Sc at the Σ3 (110) twist grain boundary in bcc Mo, substituting for Mo, 1.19 solute atoms per nm²
functional: LAK + Landauer transport
remark: the same calculation in r2SCAN missed its lab check on pure metals' clean boundaries; the solute hardly binds there; the solute's site lies off the boundary plane; the solute changed the boundary's structure; may not be converged
excess specific resistance relative to the clean boundary: 0.133 fΩ m²
areal resistance: 0.925 fΩ m²
electron reflection coefficient R (mean): 50.7 %
Landauer conductance per unit cross-sectional area: 0.5482 ×10¹⁵ S/m²

cubic yttrium oxide (space group #206), F at the O position paired with Si at the Y position, ground-state configuration in each charge state
functional: HSE06
remark: not checked against measurements
relaxation volume for q = +2, E_F at the VBM: -10.8 Å^3
defect relaxation volume in charge state +2 at E_F = E_CBM: -1.5 Å^3
lowest (most negative or least positive) strain derivative of the formation energy among defect orientations, (001) biaxial tension, charge state +2, Fermi level at the valence band maximum: 71 meV/%
upper bound over defect orientations of the formation energy change per unit tensile biaxial strain in the (001) plane, charge +2, Fermi level at VBM: 120 meV/%
rate of change of the formation energy with uniaxial-stress tensile strain along [110], q = +2, Fermi energy at the valence band edge, lowest value over orientations: 17 meV/%
strain coefficient of the formation energy (tension positive) for uniaxial loading along [110] with free lateral relaxation, most positive over orientations, charge +2, Fermi level at E_V: 64 meV/%

amorphous SiO2 terminated with 2.1 OSiMe3 and 2.1 OH per nm², surface O atom (bonded to H and Si, and to Hf of the adsorbate; donating an H bond to O; 2.8 Å below the adsorbate-free surface's top heavy atom; one of 2 alike) beside intact adsorbed HfCl4, areal coverage of 0.69 per square nanometer
functional: PBEsol ΔSCF on r2SCAN+rVV10 geometries
remark: its lab check passed, but had no case like this; one small patch, and a learned potential made the glass; the surface is metastable, as it has a lower form
O 1s core-level binding energy (CLBE, from the surface's pre-adsorption vacuum level, aligned to one measured peak): 538.11 eV
O 1s CLS relative to the substrate component: 0.57 eV

gaseous IrCp(PMe3), name: (cyclopentadienyl)(trimethylphosphine)iridium
functional: G0W0@ωB97X-D3(BJ)//ωB97X-D3(BJ)
remark: not checked against measurements
vertical ionization energy from occupied level 13 (counted from the HOMO, degenerate levels as one): 11.9 eV
vertical ionization energy from occupied level 14 (counted from the HOMO, degenerate levels as one): 12.9 eV
vertical ionization energy from occupied level 15 (counted from the HOMO, degenerate levels as one): 13.5 eV
vertical ionization energy from occupied level 16 (counted from the HOMO, degenerate levels as one): 13.5 eV
vertical ionization energy from occupied level 17 (counted from the HOMO, degenerate levels as one): 13.7 eV
vertical ionization energy from occupied level 18 (counted from the HOMO, degenerate levels as one): 13.8 eV